formula	symmetry	functional	remark	result
Ba4FeTaO8	No. 65	r²SCAN+U	-	net magnetization 0.00 μB per atom
TiNiPtIn	F-43m	r2SCAN	-	DOS at E_F 0.82 per eV per atom
V5RhSi2	No. 115	r2SCAN	metallic, and in good metals electrons carry most of the heat	carrier thermal conductivity at room temperature according to the Wiedemann–Franz law 17 W/mK; ratio of bulk to shear moduli (K/G) 1.72; longitudinal speed of sound 7.66 km/s; speed of sound (transverse waves) 4.38 km/s; v_m 4.87 km/s; Debye temperature T_D 621 K; minimum lattice thermal conductivity κ_min 1.7 W/mK
EuAg4In8	No. 139	r2SCAN	-	imaginary part of the interband dielectric function at 3 eV 10; imaginary part of the interband dielectric function at 5 eV 2.5
Ce4O4I3Cl	No. 99	HSE06	-	calculated energy gap 2.84 eV
ZrPdPtIn	No. 216	r2SCAN	-	imaginary part of the interband dielectric function at 0.5 eV 47; imaginary part of the interband dielectric function at 0.75 eV 55; imaginary part of the interband dielectric function at 1 eV 40; imaginary part of the interband dielectric function at 1.25 eV 19; imaginary part of the interband dielectric function at 1.5 eV 11; imaginary part of the interband dielectric function at 2 eV 11
Ni8Si2B	No. 12	r2SCAN	-	imaginary part of the interband dielectric function at 0.5 eV 70; imaginary part of the interband dielectric function at 0.75 eV 50; imaginary part of the interband dielectric function at 1 eV 34; imaginary part of the interband dielectric function at 1.25 eV 28; imaginary part of the interband dielectric function at 1.5 eV 25; imaginary part of the interband dielectric function at 2 eV 18
Sr2ScS3	No. 164	r2SCAN	-	stiffness coefficient c11 117 GPa; stiffness coefficient c12 33.5 GPa; stiffness coefficient c13 44.4 GPa; stiffness coefficient c33 123 GPa; stiffness coefficient c44 57.1 GPa; stiffness coefficient c14 16.3 GPa
MgAg4Al2	No. 139	r2SCAN	-	color coordinate L* 87; a* value -1; b* (CIELAB color) 3; chroma in the CIE L*a*b* colour space 3
Sc6MgZr3	No. 11	r2SCAN	-	electron occupation of the 3d subshell per scandium atom 1.8; centroid of the occupied Sc 3d PDOS (E_F = 0) -0.87 eV; electron occupation of the 4d subshell per zirconium atom 3.3; centroid of the occupied Zr 4d PDOS (E_F = 0) -1.07 eV
FeTi2O5	No. 15	r²SCAN+U	-	spacing between the uppermost valence band and the next one of like spin 0.00 eV
BaRh2AsP	I4mm	r2SCAN	-	B_0 88 GPa
Ba2Rh12Si7	No. 174	r2SCAN	-	mean Bader effective charge Q_B of Ba 1.19 e; mean Bader effective charge Q_B of Rh -0.65 e; mean Bader effective charge Q_B of Si 0.78 e
Ni5Pt4Au	No. 123	r2SCAN	-	DOS at E_F 1.02 per eV per atom
AgV3O8	P21/m	r2SCAN	-	ratio of bulk to shear moduli (K/G) 2.10; longitudinal speed of sound 4.80 km/s; speed of sound (transverse waves) 2.59 km/s; v_m 2.89 km/s; Debye temperature T_D 371 K; minimum lattice thermal conductivity κ_min 1.0 W/mK
ZrIr2Si2	I4/mmm	r2SCAN	-	DOS at E_F 0.31 per eV per atom
LiScCl4	No. 10	r²SCAN+rVV10	-	ΔH_f -2.37 eV atom⁻¹
CsTl2TeSe	No. 11	r²SCAN+rVV10	-	V_zz at the Se nucleus 18.2 ×10²¹ V/m²; Se-site field-gradient asymmetry parameter 0.38
CaIrZnAl	No. 36	r2SCAN	-	real part of the relative permittivity at 633 nm -2.3; Im(ε) at 633 nm 17
Sc3Au2Zn7	No. 166	r2SCAN	-	color coordinate L* 74; a* value 7; b* (CIELAB color) 4; chroma in the CIE L*a*b* colour space 8
Rb2AgIrCl6	Fm-3m	r²SCAN+rVV10	-	ratio of bulk to shear moduli (K/G) 2.53; longitudinal speed of sound 3.69 km/s; speed of sound (transverse waves) 1.88 km/s; v_m 2.10 km/s; Debye temperature T_D 214 K; minimum lattice thermal conductivity κ_min 0.48 W/mK
MoCo3Al2	P4/mmm	r2SCAN	-	volume 12.1 Å³/atom
Ti7TaC8	No. 225	r2SCAN	metallic, and in good metals electrons carry most of the heat	carrier thermal conductivity at room temperature according to the Wiedemann–Franz law 55 W/mK; ratio of bulk to shear moduli (K/G) 1.33; longitudinal speed of sound 9.41 km/s; speed of sound (transverse waves) 5.77 km/s; v_m 6.37 km/s; Debye temperature T_D 873 K; minimum lattice thermal conductivity κ_min 2.5 W/mK
C6H9N5O4	P-1	r²SCAN+rVV10	-	stiffness coefficient c11 64.3 GPa; stiffness coefficient c12 13.2 GPa; stiffness coefficient c13 15.6 GPa; stiffness coefficient c22 25.6 GPa; stiffness coefficient c23 13.0 GPa; stiffness coefficient c33 33.9 GPa